Calculated properties

The reaction N(surface) + 3 HF(g) → 3 F(surface) + NH3(g) on AlN(10-10), with one F on each top Al and one H on each top N, after replacing 3.2 N per nm² by 3 F each (0.93 nm² cell) was studied in HSE06//r2SCAN+rVV10 (remark: not checked against measurements; a rebuilt layer, which a real surface needn't reach), where its mean reaction energy (from zero up to this coverage) equals -2.34 eV and its mean reaction energy (from 2.2 per nm² up to this coverage) equals -2.92 eV.

Within rev-vdW-DF2//r2SCAN+rVV10, the reaction OH(surface) + HF(g) → F(surface) + H2O(g) on α-quartz SiO$_{2}$(0001) with a geminal silanol density of 9.7 nm⁻², after 3.5 nm⁻² of surface OH was swapped for F (cell area 1.44 nm²) (remark: not checked against measurements) is found to have a mean reaction energy (from zero up to this coverage) of -0.15 eV and a mean reaction energy (from 0.7 per nm² up to this coverage) of -0.17 eV.

The reaction O(surface) + 2 HF(g) → 2 F(surface) + H2O(g) on restructured fluorinated ($\bar{1}$11)-oriented monoclinic HfO$_{2}$ surface with F, after exchanging 2.3 × 10¹⁴ O atoms/cm² for 2 F apiece (cell area 1.31 nm²) was studied in HSE06//r2SCAN+rVV10 (remark: not checked against measurements; a rebuilt layer, which a real surface needn't reach), where its mean reaction energy (from zero up to this coverage) equals -1.28 eV and its mean reaction energy (from 1.5 per nm² up to this coverage) equals -1.33 eV.

The reaction 1/2 Cl2(g) → Cl(surface) on Cl/Ir(111) with 7.9 Cl atoms nm⁻² adsorbed on the originally clean surface (cell area 0.76 nm²) was studied in r2SCAN+rVV10 (remark: this method missed its lab check), where its mean reaction energy (from zero up to this coverage) equals -1.87 eV and its mean reaction energy (from 5.2 per nm² up to this coverage) equals -1.69 eV.

The reaction 1/2 O2(g) → O(surface) on O/Ru(0001) with 1.3 O atoms nm⁻² adsorbed on the originally clean surface (cell area 0.76 nm²) was studied in rev-vdW-DF2//r2SCAN+rVV10 (remark: r2SCAN+rVV10 missed its lab check), where its mean reaction energy (from zero up to this coverage) equals -3.12 eV.

Within r2SCAN+rVV10, the reaction OH(surface) + 1/2 Cl2(g) → Cl(surface) + 1/2 O2(g) + 1/2 H2(g) on restructured hydroxylated hexagonal La$_{2}$O$_{3}$(0001) carrying OH, following ligand exchange of 10.0 OH nm⁻² for Cl (cell area 1.20 nm²) (remark: not checked against measurements; a rebuilt layer, which a real surface needn't reach) is found to have a mean reaction energy (from zero up to this coverage) of 0.82 eV.

The reaction OH(surface) + 1/2 Br2(g) → Br(surface) + 1/2 O2(g) + 1/2 H2(g) on rearranged form of amorphous InGaZnO4 with OH, after replacing 5.2 OH per nm² by Br (1.16 nm² cell) was studied in HSE06//r2SCAN+rVV10 (remark: not checked against measurements; a rebuilt layer, which a real surface needn't reach; one patch of a glass that a learned potential made), where its mean reaction energy (from zero up to this coverage) equals 1.44 eV.

The reaction O(surface) + 2 HF(g) → 2 F(surface) + H2O(g) on α-MoO$_{3}$(010) (initially bare) after replacement of 10.8 O/nm² with 2 F per O (cell area 1.29 nm²) was studied in HSE06//r2SCAN+rVV10 (remark: not checked against measurements; a rebuilt layer, which a real surface needn't reach; the slab may be too thin), where its mean reaction energy (from zero up to this coverage) equals -0.39 eV and its mean reaction energy (from 7.0 per nm² up to this coverage) equals -0.28 eV.

Within r2SCAN+rVV10, the reaction H(g) → H(surface) on H/Mo(110) with 28.6 H atoms nm⁻² adsorbed on the originally clean surface (cell area 0.84 nm²) (remark: this method missed its lab check; a rebuilt layer, which a real surface needn't reach) is found to have a mean reaction energy (from zero up to this coverage) of -2.69 eV.

The reaction HCl(g) → Cl(surface) + 1/2 H2(g) on initially clean GaAs(110) after adsorption of 17.7 Cl atoms per nm² (cell area 1.35 nm²) was studied in rev-vdW-DF2//r2SCAN+rVV10 (remark: r2SCAN+rVV10 missed its lab check on metals; a rebuilt layer, which a real surface needn't reach), where its mean reaction energy (from zero up to this coverage) equals -0.53 eV.

Within RPBE//r2SCAN+rVV10, the reaction 1/2 Cl2(g) → Cl(surface) on Cl/Ni(111) with 9.6 Cl atoms nm⁻² adsorbed on the originally clean surface (cell area 0.62 nm²) (remark: r2SCAN+rVV10 missed its lab check; its electronic state is in doubt) is found to have a mean reaction energy (from zero up to this coverage) of -1.06 eV and a mean reaction energy (from 6.4 per nm² up to this coverage) of 0.15 eV.

Within HSE06//r2SCAN+rVV10, the reaction OH(surface) + 1/2 Cl2(g) → Cl(surface) + 1/2 O2(g) + 1/2 H2(g) on wurtzite ZnO(0001), hydroxylated at 5.6 bridging OH per nm², with Cl substituted for 0.9 OH per nm² (cell area 1.08 nm²) (remark: not checked against measurements; a rebuilt layer, which a real surface needn't reach; the polar slab has an unscreened field) is found to have a mean reaction energy (from zero up to this coverage) of 0.41 eV.

The reaction HBr(g) → Br(surface) + 1/2 H2(g) on initially bare NiAl(110), after adsorbing 13.0 Br per nm² (0.92 nm² cell) was studied in r2SCAN+rVV10 (remark: this method missed its lab check; a rebuilt layer, which a real surface needn't reach), where its mean reaction energy (from zero up to this coverage) equals -1.12 eV.

Within rev-vdW-DF2//r2SCAN+rVV10, the reaction NH2(surface) + HBr(g) → Br(surface) + NH3(g) on β-Si$_{3}$N$_{4}$(0001) (6.0 NH$_{2}$/nm², 6.0 NH/nm²) after Br substitution of 6.0 NH$_{2}$/nm² (cell area 1.50 nm²) (remark: not checked against measurements) is found to have a mean reaction energy (from zero up to this coverage) of -0.28 eV and a mean reaction energy (from 4.0 per nm² up to this coverage) of -0.15 eV.

The reaction H2O(g) → O(surface) + H2(g) on O/Al(111) with 3.6 O atoms nm⁻² adsorbed on the originally clean surface (cell area 0.83 nm²) was studied in RPBE//r2SCAN+rVV10 (remark: r2SCAN+rVV10 missed its lab check), where its mean reaction energy (from zero up to this coverage) equals -1.67 eV.

The reaction O(surface) + Cl2(g) → 2 Cl(surface) + 1/2 O2(g) on α-Al$_{2}$O$_{3}$(0001) (initially bare) after replacement of 0.7 O/nm² with 2 Cl per O (cell area 1.37 nm²) was studied in r2SCAN+rVV10 (remark: not checked against measurements), where its mean reaction energy (from zero up to this coverage) equals -1.11 eV.